Computed values

Sr<sub>2</sub>CaMgSe<sub>4</sub> (space group #10) was studied in r²SCAN+rVV10, where its magnitude of the Mg quadrupole coupling constant equals 0.713 MHz and its highest NQR transition frequency for Mg equals 0.197 MHz. Within r2SCAN, ScGeSe (space group #129) is found to have an average Bader charge of Sc of 1.69 e, an average Bader charge of Ge of -0.50 e and an average Bader charge of Se of -1.20 e. Na<sub>3</sub>Np<sub>2</sub>HfS<sub>6</sub> (space group #12) was studied in r2SCAN, where its 6d-projected local density of states at the Fermi level per eV per neptunium atom equals 0.69, its 5f-projected local density of states at the Fermi level per eV per neptunium atom equals 0.19, its 5d-projected local density of states at the Fermi level per eV per hafnium atom equals 1.16 and its 3p-projected local density of states at the Fermi level per eV per sulfur atom equals 0.072. NaGa(SO<sub>4</sub>)<sub>2</sub> (space group #12) was studied in r2SCAN, where its magnitude of the Ga quadrupole coupling constant equals 8.08 MHz, its highest NQR transition frequency for Ga equals 4.37 MHz, its EFG V<sub>zz</sub> (S) equals -3.30 ×10²¹ V/m², its EFG asymmetry parameter η at the S site equals 0.23, its magnitude of the S quadrupole coupling constant equals 5.53 MHz and its highest NQR transition frequency for S equals 2.79 MHz. Within r2SCAN, LiBiS<sub>2</sub> (space group #166) is found to have a m*<sub>DOS</sub> (electrons) of 0.76 mₑ, a conduction band effective density of states N<sub>c</sub> at 300 K of 1.7e+19 cm^-3, a CB1–CB2 separation of 0.93 eV, an effective mass of a hole (m*<sub>h</sub>) of 1.0 mₑ, a DOS effective mass m*<sub>DOS</sub> (holes) of 1.8 mₑ and an effective DOS N<sub>v</sub> (T = 300 K) of 6.2e+19 cm^-3. LaBiO<sub>3</sub> (space group #14) was studied in r²SCAN shifted to the HSE06 gap, where its direct optical absorption onset E<sub>onset</sub> at 1 μm⁻¹ equals 3.41 eV, its computed onset energy in excess of the band gap E<sub>g</sub> equals 0.48 eV, its direct optical absorption onset E<sub>onset</sub> at 10 μm⁻¹ equals 3.95 eV, its α<sub>direct</sub> at λ = 589 nm equals 0.00 per μm and its theoretical maximum power conversion efficiency of a 0.5 μm thick solar cell from direct absorption equals 1.6 %. HfTiAl (space group #194) was studied in r2SCAN, where its ε<sub>1</sub> at 633 nm equals 3.6 and its imaginary permittivity ε″ at 633 nm equals 21. TaCo<sub>5</sub> (space group #65) was studied in r2SCAN, where its average Bader volume of Ta equals 12.7 Å3 and its average Bader volume of Co equals 11.4 Å3. AgGaSnSe<sub>4</sub> (space group #82) was studied in r²SCAN+rVV10, where its band center ε_5s − E<sub>VBM</sub> of occupied Sn states equals -7.87 eV, its Sn 5p electron count per atom (filled states) equals 2.0, its Se 4p electron count per atom (filled states) equals 4.5 and its band center ε_4p − E<sub>VBM</sub> of occupied Se states equals -2.42 eV. CeB<sub>2</sub>C<sub>2</sub> (space group #127) was studied in r2SCAN, where its Ce 5d electron count per atom (filled states) equals 1.8, its band center ε_5d − E<sub>F</sub> of occupied Ce states equals -4.12 eV, its Ce 4f electron count per atom (filled states) equals 1.2, its band center ε_4f − E<sub>F</sub> of occupied Ce states equals -0.55 eV, its B 2p electron count per atom (filled states) equals 2.2 and its C 2p electron count per atom (filled states) equals 3.3. Ca<sub>3</sub>Au<sub>2</sub>Ga<sub>9</sub> (space group #71) was studied in r2SCAN, where its interband ε<sub>2</sub> at 0.5 eV equals 53, its interband ε<sub>2</sub> at 0.75 eV equals 48, its interband ε<sub>2</sub> at 1 eV equals 49, its interband ε<sub>2</sub> at 1.25 eV equals 45, its interband ε<sub>2</sub> at 1.5 eV equals 36 and its interband ε<sub>2</sub> at 2 eV equals 30. BaBe<sub>2</sub>MnCl<sub>8</sub> (space group #148) was studied in r²SCAN+U shifted to the HSE06 gap, where its direct optical absorption onset E<sub>onset</sub> at 1 μm⁻¹ equals 6.10 eV, its computed onset energy in excess of the band gap E<sub>g</sub> equals 0.50 eV, its direct optical absorption onset E<sub>onset</sub> at 10 μm⁻¹ equals 6.59 eV, its α<sub>direct</sub> at λ = 589 nm equals 0.00 per μm and its theoretical maximum power conversion efficiency of a 0.5 μm thick solar cell from direct absorption equals 0.0 %. K<sub>2</sub>Ta<sub>4</sub>O<sub>11</sub> (space group #167) was studied in r²SCAN shifted to the HSE06 gap, where its refractive index extrapolated to infinite wavelength equals 2.12, its high-frequency dielectric constant equals 4.48, its refractive index at 589 nm equals 2.17, its zero-frequency electronic birefringence Δn(0) equals 0.081, its double refraction for 589 nm light equals 0.091 and its V<sub>d</sub> equals 28. Sc<sub>2</sub>Zn<sub>2</sub>In (space group #127) was studied in r2SCAN (remark: metallic, and in good metals electrons carry most of the heat), where its B/G equals 2.02, its longitudinal sound velocity v<sub>L</sub> equals 4.77 km/s, its transverse wave speed c<sub>T</sub> equals 2.61 km/s, its average sound speed v<sub>avg</sub> equals 2.91 km/s, its Debye temperature equals 323 K and its minimum lattice thermal conductivity κ<sub>min</sub> equals 0.77 W/m-K. Within HSE06, C<sub>2</sub>H<sub>4</sub>CdIN<sub>5</sub> (space group #14) is found to have a computed band gap of 4.5 eV. Ag<sub>8</sub>Te<sub>2</sub>S (space group #12) was studied in r2SCAN, where its atomic volume equals 21 A^3/atom. Within r²SCAN+rVV10, C<sub>18</sub>H<sub>10</sub>BF<sub>2</sub>N<sub>3</sub> (space group #2) is found to have a VB1–VB2 splitting of 0.04 eV. AgWCl<sub>6</sub> (space group #2) was studied in r²SCAN+U+rVV10, where its convex hull distance ΔE<sub>hull</sub> equals 6 meV atom⁻¹ and its density equals 4.43 g/cm³. Within HSE06, Ra2LaCu2TaO8 (space group P4/mmm) is found to have a computed direct gap E<sub>g</sub>^dir of 3.04 eV and a computed band gap with SOC of 2.52 eV. Within r2SCAN, CaLa<sub>3</sub>Al<sub>8</sub> (space group #156) is found to have a reflectivity (450 nm) of 64 %, a reflectivity (550 nm) of 63 %, a reflectivity (633 nm) of 62 % and a reflectivity (650 nm) of 62 %. Within r2SCAN, Ta<sub>4</sub>W<sub>3</sub> (space group #8) is found to have a bulk modulus B<sub>0</sub> of 246 GPa. Cu<sub>5</sub>Zn<sub>4</sub>Te<sub>3</sub>O<sub>18</sub> (space group #15) was studied in HSE06, where its magnitude of the largest Cu magnetic moment within atomic spheres equals 0.78 μB and its magnitude of the largest O magnetic moment within atomic spheres equals 0.11 μB. Pt2SnBi (space group Pmmn) was studied in r2SCAN, where its density of states at the Fermi level with spin-orbit coupling equals 0.41 per eV per atom. MnAu<sub>6</sub>Zn<sub>5</sub> (space group #10) was studied in r2SCAN, where its DOS at the Fermi level equals 0.27 per eV per atom.